Computed values

- tetragonal Bi2PrO4I (space group P4/mmm), at T = 300 K: r²SCAN force from third-order IFCs as % of that from second-order IFCs at classical thermal displacements 16, percentage share of four-phonon interactions in the scattering of heat-conducting phonons 17, coherence contribution to lattice thermal conductivity in percent 4
- beta-MoGe2 (space group I4/mmm), at T = 600 K: r²SCAN force from third-order IFCs as % of that from second-order IFCs at classical thermal displacements 18, percentage share of four-phonon interactions in the scattering of heat-conducting phonons 28, coherence contribution to lattice thermal conductivity in percent 2
- cubic Mo2ZnO4 (space group Fd-3m), at T = 600 K: r2SCAN+U force from third-order IFCs as % of that from second-order IFCs at classical thermal displacements 23, percentage share of four-phonon interactions in the scattering of heat-conducting phonons 23, coherence contribution to lattice thermal conductivity in percent 4
- beta-Nb2C, at T = 300 K: r²SCAN force from third-order IFCs as % of that from second-order IFCs at classical thermal displacements 12, percentage share of four-phonon interactions in the scattering of heat-conducting phonons 9, coherence contribution to lattice thermal conductivity in percent 0.00
- AgFeO2 (space group C2/c), at 600 K: r2SCAN+U force from third-order IFCs as % of that from second-order IFCs at classical thermal displacements 28, percentage share of four-phonon interactions in the scattering of heat-conducting phonons 19, coherence contribution to lattice thermal conductivity in percent 13
- tetragonal SmPS4 (space group I41/acd), at T = 600 K: r²SCAN force from third-order IFCs as % of that from second-order IFCs at classical thermal displacements 23, percentage share of four-phonon interactions in the scattering of heat-conducting phonons 11, coherence contribution to lattice thermal conductivity in percent 26
- TiVO3 (space group R-3), at 600 K: r2SCAN+U force from third-order IFCs as % of that from second-order IFCs at classical thermal displacements 22, percentage share of four-phonon interactions in the scattering of heat-conducting phonons 7, coherence contribution to lattice thermal conductivity in percent 8
- orthorhombic SnCu2SeS2 (space group Cmc21), at T = 300 K: r²SCAN force from third-order IFCs as % of that from second-order IFCs at classical thermal displacements 24, percentage share of four-phonon interactions in the scattering of heat-conducting phonons 18, coherence contribution to lattice thermal conductivity in percent 3
- monoclinic PtBa6S5 (space group C2/m), at T = 600 K: r2SCAN+rVV10 force from third-order IFCs as % of that from second-order IFCs at classical thermal displacements 28, percentage share of four-phonon interactions in the scattering of heat-conducting phonons 12
- triclinic VBiSrO5 (space group P-1), at T = 600 K: r²SCAN force from third-order IFCs as % of that from second-order IFCs at classical thermal displacements 21, percentage share of four-phonon interactions in the scattering of heat-conducting phonons 20, coherence contribution to lattice thermal conductivity in percent 29
- trigonal CdMgTe2 (space group P3m1), at T = 300 K: r2SCAN+rVV10 force from third-order IFCs as % of that from second-order IFCs at classical thermal displacements 24, percentage share of four-phonon interactions in the scattering of heat-conducting phonons 25, coherence contribution to lattice thermal conductivity in percent 1
- ferroelectric RbH2PO4 (space group Fdd2), at T = 300 K: r²SCAN force from third-order IFCs as % of that from second-order IFCs at classical thermal displacements 15, percentage share of four-phonon interactions in the scattering of heat-conducting phonons 14, coherence contribution to lattice thermal conductivity in percent 28